* an O vacancy near the interface of amorphous Al2O3 on amorphous In3GaZn2O8, 2.2 Å into the amorphous Al2O3 from interface 1, total charge +2, reaction: H in the O vacancy + H on a nearby anion → the vacancy + H2: HSE06 + transition-state theory with a kT/h prefactor (remark: one path at one site in one model; not checked against measurements) log10 of the zero-point-corrected reverse rate per second (at 125 °C) 10.7, log10 of the zero-point-corrected reverse rate per second (at 400 °C) 11.8
* layer of atomic H on the W(110) surface, 15.8 × 10¹⁴ H atoms/cm²: rev-vdW-DF2 (remark: this method missed its lab check on pure metals) mean adsorption energy per H atom (H taken from gaseous ½ H2, negative if exothermic) -0.64 eV
* H/Si(001)-(2×1) (fully covered apart from the reacting sites), band of the bend of GeH bonded to two Si (the lower in wavenumber of 2 such; one mode per cell) at the reacting site after the step Cl* + H* → HCl(g) (with both atoms from the first of two neighbouring top atoms that aren't dimerised (SiH-Cl and GeH-H); each site atom also has an outer H), simulation cell of 2.4 nm²: rev-vdW-DF2 (remark: not checked against measurements; the product may have lower forms) infrared intensity (per cell, field normal to the surface) 0.0 km/mol
* 2H-molybdenum diselenide in #194, C interstitial defect (C_i): r2SCAN+rVV10 Bader charge of the C atom (defect charge 0) -1.05 e, Bader charge of the C atom (defect charge -1) -1.08 e
* gaseous Ta(NMe2)5, name: pentakis(dimethylamido)tantalum (PDMAT): B2GP-PLYP-D3(BJ)//ωB97X-D3(BJ) (remark: not checked against measurements; the ion is at best metastable) adiabatic electron affinity -0.37 eV, anion vertical detachment energy 0.13 eV
* amorphous InGaZnO4 with a low mass density of 5.53 g cm⁻³, O atom (bonded to 1 In and 3 Zn at 1.99 to 2.15 Å), undefected host, quenched structure no. 5: DFT-r2SCAN (remark: such values missed their lab check; a learned potential made the glass) quadrupole coupling C_Q of ¹⁷O -2.48 MHz, field-gradient asymmetry η 0.85
* amorphous HfO2 at zero adsorbate coverage, etch step Cl2(g) → Cl (on 1 Hf and 1 O) + Cl (on 1 Hf) (Cl2 breaking its Cl-Cl bond), cell area 1.19 nm²: transition-state theory on r2SCAN+rVV10 (remark: not checked against measurements; one patch of a glass that a learned potential made) log10 of the rate constant of crossing the barrier in s⁻¹ (from the adsorbed state, 25 °C) 11.2, log10 of the rate constant of crossing the barrier in s⁻¹ (from the adsorbed state, 250 °C) 11.6, log10 of the rate constant of crossing the barrier in s⁻¹ (from the adsorbed state, 600 °C) 11.8
* an isolated pair of neutral He atoms, lowest electronic state found, relative to the separate atoms: scalar-relativistic Hartree-Fock (remark: the same calculation in r2SCAN missed its lab check on noble gases' repulsion below 80 eV) interaction energy (1.2 Å apart) 1.851 eV, interaction energy (1.3 Å apart) 1.227 eV, interaction energy (1.4 Å apart) 0.810 eV, interaction energy (1.5 Å apart) 0.533 eV, interaction energy (1.6 Å apart) 0.349 eV, interaction energy (1.8 Å apart) 0.148 eV